| compound | space group | theory | remark | heat of formation [eV atom⁻¹] |
|---|---|---|---|---|
| WV$_{8}$Ta$_{3}$ | R3m | GGA-PBEsol | doubtful: it includes the strain energy of another functional's geometry | -0.10 |
| Hg$_{2}$SeTe | P3m1 | PET-MAD-S 1.6 (machine-learned potential) | - | -0.22 |
| SnCrO$_{4}$ | Cmmm | GGA-PBEsol | - | -1.80 |
| AuNaSe | P4/nmm | PET-MAD-S 1.6+D3(BJ) (machine-learned potential) | - | -0.41 |
| C$_{3}$Ge$_{3}$Si$_{4}$ | Imm2 | r2SCAN meta-GGA | doubtful: it includes the strain energy of another functional's geometry | 0.65 |
| Cd$_{2}$Ca$_{2}$O$_{3}$S | P4/mmm | MACE-MPA-0 (machine-learned potential) | - | -1.77 |
| IrOsS$_{4}$ | P2/m | r2SCAN meta-GGA | doubtful: it includes the strain energy of another functional's geometry | -0.24 |
| PbCdAg$_{2}$ | Fm$\bar{3}$m | DFT-LDA | - | 0.11 |